DFT results

Germanium on the arsenic site in KNa<sub>2</sub>AsI<sub>6</sub> [No. 146] (on 1 of 4 sublattice sites) was studied in r2SCAN meta-GGA, where its net spin magnetic moment per cell equals 1 μ_B and its highest spin moment of any atom equals 0.171 μ_B.
Within DFT (PBEsol), zinc on the copper site in CuAlSe<sub>2</sub> [No. 84] (on 1 of 8 sublattice sites) is found to have a net spin magnetic moment per cell of 0.996 μ_B and a highest spin moment of any atom of 0.213 μ_B.
Within WC, bismuth on the tellurium site (site 1 of 2) in BaIn<sub>2</sub>Te<sub>4</sub> [No. 66] (on 1 of 16 sublattice sites) is found to have a net spin magnetic moment per cell of 1 μ_B and a highest spin moment of any atom of 0.663 μ_B.
Within PBEsol+SOC, the neutral bromine vacancy in KNaTeBr<sub>6</sub> [No. 149] (27-atom host supercell) is found to have a net spin magnetic moment per cell of 0.990 μ_B, a highest spin moment of any atom of 0.326 μ_B and a largest magnitude of the atomic orbital moment μ<sub>L</sub> of 0.024 μ_B.
A neutral Te vacancy in Li3HTeO4 [P21/m] (36-atom cell) was studied in r2SCAN+D3(BJ), where its net spin magnetic moment per cell equals 2 μ_B and its highest spin moment of any atom equals 0.817 μ_B.
Ir substituting for Si in 2H-SiC [P63mc] (2.78% Ir) was studied in LMBJ (remark: doubtful), where its net spin magnetic moment per cell equals 1 μ_B and its highest spin moment of any atom equals 0.418 μ_B.
Barium on the rubidium site in Rb<sub>2</sub>NiBr<sub>5</sub> [No. 107] (on 1 of 8 sublattice sites) was studied in DFT (PBEsol), where its net spin magnetic moment per cell equals 3 μ_B and its highest spin moment of any atom equals 0.514 μ_B.
Within vdW-DF-cx, manganese on the magnesium site (6-fold site) in Mg<sub>2</sub>SiO<sub>4</sub> [No. 36] (on 1 of 12 sublattice sites) is found to have a net spin magnetic moment per cell of 5 μ_B and a highest spin moment of any atom of 4.442 μ_B.
The neutral palladium vacancy in Ba<sub>2</sub>PdSe [No. 166] (28-atom host supercell) was studied in mBEEF (remark: doubtful: the moment doesn't fit the electron count, so bands are partly filled on this k-mesh), where its net spin magnetic moment per cell equals 0.999 μ_B and its highest spin moment of any atom equals 0.016 μ_B.
Within r2SCAN+rVV10, the neutral oxygen vacancy (4-fold site) in RbFeS<sub>2</sub>O<sub>8</sub> [No. 147] (36-atom host supercell) (remark: not the ground state) is found to have a net spin magnetic moment per cell of 15 μ_B and a highest spin moment of any atom of 4.093 μ_B.
Within r2SCAN meta-GGA, manganese on the scandium site (site 2 of 5) in Sc<sub>12</sub>FeAl<sub>3</sub> [No. 123] (on 1 of 24 sublattice sites) (remark: doubtful) is found to have a net spin magnetic moment per cell of 0.090 μ_B.
Silver on the magnesium site in B1 MgO (on 1 of 16 sublattice sites) was studied in r2SCAN meta-GGA, where its net spin magnetic moment per cell equals 0.999 μ_B and its highest spin moment of any atom equals 0.434 μ_B.
Within DFT (PBEsol), the neutral sodium vacancy in NaBiTi<sub>2</sub>O<sub>6</sub> [No. 146] (40-atom host supercell) (remark: doubtful) is found to have a net spin magnetic moment per cell of 0.999 μ_B.
Within r2SCAN+D3(BJ), calcium on the zirconium site in ZrS<sub>3</sub> [No. 11] (on 1 of 8 sublattice sites) is found to have a net spin magnetic moment per cell of 2 μ_B and a highest spin moment of any atom of 0.224 μ_B.
Within r2SCAN+rVV10, the neutral potassium vacancy in KInTe<sub>2</sub> [No. 140] (32-atom host supercell) (remark: doubtful: the moment doesn't fit the electron count, so bands are partly filled on this k-mesh) is found to have a net spin magnetic moment per cell of 0.578 μ_B and a highest spin moment of any atom of 0.025 μ_B.
Within BEEF-vdW, phosphorus on the oxygen site (site 2 of 2) in orthorhombic SrZrO<sub>3</sub> [No. 62] (8.33% P-doped) is found to have a net spin magnetic moment per cell of 1 μ_B and a highest spin moment of any atom of 0.342 μ_B.